compound	system	method	remark	lattice constant a [Å]	lattice constant b [Å]	lattice constant c [Å]
HfO$_2$ (polar orthorhombic Pca2₁) doped with In on 6.25% of the cation sublattice and charge-balanced by vacancies on 1.56% of O sites	(111)-oriented film at 0% biaxial strain, single Hf$_{30}$In$_2$O$_{63}$ special quasirandom structure	r2SCAN+rVV10	not checked against measurements	5.239	5.028	5.059